{"formula": "tetragonal CuYCl4", "sg": "No. 82", "xc": "DFT (r2SCAN)", "crystallographic density D_x [g/cc]": 2.880, "mean NN distance [Å]": 2.346, "average distance from the Y site to its 4 nearest neighbors [Å]": 2.524}
{"formula": "rhombohedral HfLi3CuZn", "sg": "No. 160", "xc": "DFT (r2SCAN)", "crystallographic density D_x [g/cc]": 6.276, "mean NN distance [Å]": 2.543, "a [Å]": 4.789, "lattice parameter c [Å]": 13.12, "average distance from the Li site to its 6 nearest neighbors [Å]": 2.459}